First-principles data

formula; space group; method; formation enthalpy [eV/atom]
Y6Zn2Ga; Immm, orthorhombic; r2SCAN; -0.3
Sr12MgZn5; Immm, orthorhombic; r2SCAN; -0.1
Sr3Rh2Zn2; Pbcm, orthorhombic; r2SCAN; -0.4
K5CuSb2; R-3m; r²SCAN+rVV10; -0.5